DFT results

Formula; Functional; Stark-effect gap shift ΔE_g [meV]
1% compressively strained F–Ge1Si1–Br slab with an electron concentration of 12.5×10¹² cm⁻²; VASP (PBE, rigid bands); 54